MACE-MPA-0 (machine-learned potential) gives LaCa2PO6 [P2_1/c] a volume of 13 Å³/atom.